DFT results

transition-state theory on r2SCAN+rVV10 run on amorphous HfO2 film surface with an areal OH density of 6.7/nm², tetrakis(dimethylamido)hafnium adsorbed on a full inhibitor layer of CF3C2H4SH (bound by CF3C2H4SH + OH* → C3H4SF3* + H2O; 3.3 per nm²), 1.19 nm² periodic slab model (remark: not checked against measurements; one patch of a glass that a learned potential made; with estimated vibrations) finished: activation energy for molecular desorption from the Arrhenius equation at 250 °C = 0.69 eV, log10 of the desorption prefactor of the molecularly adsorbed species in s⁻¹ at 250 °C = 19.1, decadic logarithm of the molecular desorption rate constant in s⁻¹ at 150 °C = 10.9, decadic logarithm of the molecular desorption rate constant in s⁻¹ at 250 °C = 12.5
transition-state theory on HSE06-D3(BJ)//r2SCAN+rVV10 run on hydroxylated rutile SnO2(110) carrying 4.7 terminal OH per nm² and 4.7 bridging OH per nm², MoO2Cl2 adsorbed on a full inhibitor layer of (dimethylamino)trimethylsilane (bound by SiMe3(NMe2) + H* → SiC3H9* + C2H7N; 2.3 per nm²), less one molecule per cell,, 1.29 nm² periodic slab model (remark: not checked against measurements; sensitive to the slab's thickness; with estimated vibrations) finished: activation energy for molecular desorption from the Arrhenius equation at 400 °C = 1.10 eV, decadic logarithm of the molecular desorption rate constant in s⁻¹ at 250 °C = 6.8, decadic logarithm of the molecular desorption rate constant in s⁻¹ at 400 °C = 9.2, decadic logarithm of the molecular desorption rate constant in s⁻¹ at 550 °C = 10.7
transition-state theory on rev-vdW-DF2//r2SCAN+rVV10 run on bare Ru(0001), triisobutylaluminium adsorbed on a full inhibitor layer of (dimethylamino)trimethylsilane (bound by SiMe3(NMe2) → SiC5H14N* + ½ H2; 1.9 per nm²), less one molecule per cell,, 1.57 nm² cell (remark: not checked against measurements; with estimated vibrations) finished: activation energy for molecular desorption from the Arrhenius equation at 250 °C = 1.99 eV, decadic logarithm of the molecular desorption rate constant in s⁻¹ at 150 °C = -4.2, decadic logarithm of the molecular desorption rate constant in s⁻¹ at 250 °C = 0.3, decadic logarithm of the molecular desorption rate constant in s⁻¹ at 350 °C = 3.4
transition-state theory on optB88-vdW//r2SCAN+rVV10 run on Mo(110), with half a layer of O in threefold hollows (2×1), MoO2Cl2 adsorbed, 1.12 nm² cell (remark: not checked against measurements; a bond of the adsorbed molecule is much longer than in the gas) finished: activation energy for molecular desorption from the Arrhenius equation at 250 °C = 2.09 eV, decadic logarithm of the molecular desorption rate constant in s⁻¹ at 150 °C = -6.7, decadic logarithm of the molecular desorption rate constant in s⁻¹ at 250 °C = -1.9, decadic logarithm of the molecular desorption rate constant in s⁻¹ at 350 °C = 1.3, decadic logarithm of the molecular desorption rate constant in s⁻¹ at 450 °C = 3.6
transition-state theory on rev-vdW-DF2//r2SCAN+rVV10 run on bare cobalt(0001), H2O adsorbed on a full inhibitor layer of acetylacetone (enol) (bound by Hacac → C5H7O2* + ½ H2; 2.7 per nm²), 1.47 nm² periodic slab model (remark: r2SCAN+rVV10 missed its lab check on layers' densities and losses) finished: activation energy for molecular desorption from the Arrhenius equation at 250 °C = 0.19 eV, decadic logarithm of the molecular desorption rate constant in s⁻¹ at 150 °C = 12.0, decadic logarithm of the molecular desorption rate constant in s⁻¹ at 250 °C = 12.5, decadic logarithm of the molecular desorption rate constant in s⁻¹ at 350 °C = 12.8, decadic logarithm of the molecular desorption rate constant in s⁻¹ at 450 °C = 12.9
transition-state theory on r2SCAN+rVV10 run on model SiOCH: methylated a-SiO2, 2.8 Si-CH3 nm⁻², 1.4 OH nm⁻², bis(hexafluoroacetylacetonato)copper adsorbed, 2.90 nm² periodic slab model (remark: not checked against measurements; one patch of a glass that a learned potential made; the slab may have a lower form) finished: activation energy for molecular desorption from the Arrhenius equation at 250 °C = 1.17 eV, log10 of the desorption prefactor of the molecularly adsorbed species in s⁻¹ at 250 °C = 18.9, decadic logarithm of the molecular desorption rate constant in s⁻¹ at 150 °C = 4.8, decadic logarithm of the molecular desorption rate constant in s⁻¹ at 250 °C = 7.5, decadic logarithm of the molecular desorption rate constant in s⁻¹ at 350 °C = 9.3, decadic logarithm of the molecular desorption rate constant in s⁻¹ at 450 °C = 10.6
transition-state theory on HSE06-D3(BJ)//r2SCAN+rVV10 run on a-Si3N4 (F: 4.3 nm⁻², NH: 4.3 nm⁻²), methoxo(methyl)bis(methylcyclopentadienyl)hafnium adsorbed, 1.16 nm² periodic slab model (remark: not checked against measurements; one patch of a glass that a learned potential made; the slab has a lower form) finished: activation energy for molecular desorption from the Arrhenius equation at 250 °C = 1.06 eV, decadic logarithm of the molecular desorption rate constant in s⁻¹ at 150 °C = 6.4, decadic logarithm of the molecular desorption rate constant in s⁻¹ at 250 °C = 8.8, decadic logarithm of the molecular desorption rate constant in s⁻¹ at 350 °C = 10.4, decadic logarithm of the molecular desorption rate constant in s⁻¹ at 450 °C = 11.6
transition-state theory on rev-vdW-DF2//r2SCAN+rVV10 run on (2×1)-reconstructed Si(100) with each dimer capped by one NH2 and one H (NH2 groups all on the same side of the row), MoCl5 adsorbed, 1.18 nm² periodic slab model (remark: not checked against measurements; includes a rearrangement of the surface; the adsorbed molecule has a nearly broken bond) finished: activation energy for molecular desorption from the Arrhenius equation at 250 °C = 1.53 eV, decadic logarithm of the molecular desorption rate constant in s⁻¹ at 150 °C = -0.5, decadic logarithm of the molecular desorption rate constant in s⁻¹ at 250 °C = 3.1, decadic logarithm of the molecular desorption rate constant in s⁻¹ at 350 °C = 5.4, decadic logarithm of the molecular desorption rate constant in s⁻¹ at 450 °C = 7.1
transition-state theory on r2SCAN+rVV10 run on amorphous Ta2O5 film surface with an areal OH density of 4.7/nm², dicarbonyl(methylcyclopentadienyl)(nitrosyl)molybdenum adsorbed, 1.27 nm² periodic slab model (remark: not checked against measurements; one patch of a glass that a learned potential made; the slab has a lower form) finished: activation energy for molecular desorption from the Arrhenius equation at 250 °C = 1.20 eV, log10 of the desorption prefactor of the molecularly adsorbed species in s⁻¹ at 250 °C = 19.0, decadic logarithm of the molecular desorption rate constant in s⁻¹ at 150 °C = 4.7, decadic logarithm of the molecular desorption rate constant in s⁻¹ at 250 °C = 7.4, decadic logarithm of the molecular desorption rate constant in s⁻¹ at 350 °C = 9.3, decadic logarithm of the molecular desorption rate constant in s⁻¹ at 450 °C = 10.6
transition-state theory on rev-vdW-DF2//r2SCAN+rVV10 run on amorphous Al2O3 film surface with an areal OH density of 7.2/nm², trimethylindium adsorbed on a full inhibitor layer of aniline (bound by aniline + OH* → C6H6N* + H2O; 4.5 per nm²), less one molecule per cell,, 1.11 nm² periodic slab model (remark: not checked against measurements; one patch of a glass that a learned potential made; the slab has a lower form; with estimated vibrations) finished: activation energy for molecular desorption from the Arrhenius equation at 250 °C = 0.92 eV, decadic logarithm of the molecular desorption rate constant in s⁻¹ at 150 °C = 9.5, decadic logarithm of the molecular desorption rate constant in s⁻¹ at 250 °C = 11.6, decadic logarithm of the molecular desorption rate constant in s⁻¹ at 350 °C = 13.0
transition-state theory on r2SCAN+rVV10 run on hydroxylated hexagonal La2O3(0001) slab with a surface OH concentration of 10.0 nm⁻², HfCl4 adsorbed on a full inhibitor layer of butanethiol (bound by BuSH + OH* → C4H9S* + H2O; 5.8 per nm²), less one molecule per cell,, 1.20 nm² periodic slab model (remark: not checked against measurements; the slab has a lower form; the surface has many forms, and lower ones may exist; with estimated vibrations) finished: activation energy for molecular desorption from the Arrhenius equation at 250 °C = 0.45 eV, log10 of the desorption prefactor of the molecularly adsorbed species in s⁻¹ at 250 °C = 16.5, decadic logarithm of the molecular desorption rate constant in s⁻¹ at 150 °C = 11.1, decadic logarithm of the molecular desorption rate constant in s⁻¹ at 250 °C = 12.2, decadic logarithm of the molecular desorption rate constant in s⁻¹ at 350 °C = 12.9
transition-state theory on optB88-vdW//r2SCAN+rVV10 run on bare W(110), bis(diethylamino)silane adsorbed on a full inhibitor layer of aniline (bound by aniline → C6H6N* + ½ H2; 2.7 per nm²), 1.48 nm² cell (remark: not checked against measurements; with estimated vibrations) finished: activation energy for molecular desorption from the Arrhenius equation at 250 °C = 0.92 eV, decadic logarithm of the molecular desorption rate constant in s⁻¹ at 150 °C = 8.0, decadic logarithm of the molecular desorption rate constant in s⁻¹ at 250 °C = 10.1, decadic logarithm of the molecular desorption rate constant in s⁻¹ at 350 °C = 11.5